First-principles data

crystal; symmetry; method; result; observed
ZrPo3; P2_1/m, no. 11; r2SCAN+D4; "density 9.12 g/cm³; energy above competing phases 9 meV/atom; states at Fermi level 0.33 per eV per atom"; -
ordered Sr6Ti5Ge0.5Si0.5O18; P2/m, no. 10; r²SCAN; "density 5.24 g/cm³; energy above competing phases 20 meV/atom; cohesive energy 6.33 eV/atom"; -
PaFe4B; P6/mmm, no. 191; r²SCAN; "density 9.89 g/cm³; energy above competing phases 59 meV/atom; cohesive energy 5.32 eV/atom; states at Fermi level 0.90 per eV per atom"; -
CsMn6Ni4As2; I4/mmm, no. 139; r²SCAN; "density 6.20 g/cm³; energy above competing phases 68 meV/atom; cohesive energy 3.77 eV/atom; states at Fermi level 0.51 per eV per atom"; -
LiMg4RhF12; I4_1md, no. 109; r²SCAN; "density 3.68 g/cm³; energy above competing phases 15 meV/atom; cohesive energy 4.66 eV/atom"; -
Mg7Pt23Au4; Cmmm, no. 65; r²SCAN; "density 17.20 g/cm³; energy above competing phases 9 meV/atom; cohesive energy 5.11 eV/atom; states at Fermi level 0.69 per eV per atom"; -
Lu2SnO; Cmcm, no. 63; HSEsol; "density 9.54 g/cm³; energy above competing phases 33 meV/atom"; -
LiCl·H2O; Pmma, no. 51; r2SCAN+rVV10; "density 1.84 g/cm³; energy above competing phases 7 meV/atom; cohesive energy 3.60 eV/atom"; LiCl(H2O) (tetragonal): density = 1.78 g/cm³
MgFe17Hg4Zn4; P4/m, no. 83; r²SCAN; "density 9.40 g/cm³; energy above competing phases 136 meV/atom; cohesive energy 3.30 eV/atom; states at Fermi level 0.62 per eV per atom"; -
LiNb4O8; P-1, no. 2; r²SCAN; "density 5.81 g/cm³; cohesive energy 6.49 eV/atom; states at Fermi level 0.157 per eV per atom"; -
Ti4NiCd4; I4/mmm; r²SCAN; "density 7.22 g/cm³; energy above competing phases 27 meV/atom; cohesive energy 3.19 eV/atom; states at Fermi level 0.40 per eV per atom"; -
Zr7Nb2N10; P6_3/mmc, no. 194; PBEsol; "density 7.25 g/cm³; energy above competing phases 129 meV/atom; states at Fermi level 0.34 per eV per atom"; -